| compound | system | functional | remark | share of sites whose stable charge is +1 [%] |
|---|---|---|---|---|
| interstitial H in amorphous In-Sc oxide (In:Sc = 5:1) | 12 sampled sites that can trap electrons, Fermi level at the conduction band minimum | DD-PBE0 | a learned potential made the glass; not checked against measurements | 100 |